DFT results

Within PET-OMat-S (machine-learned potential), PtRuLa₂Si₆ in Amm2, No. 38 is found to have a volume of 18 Å³/atom.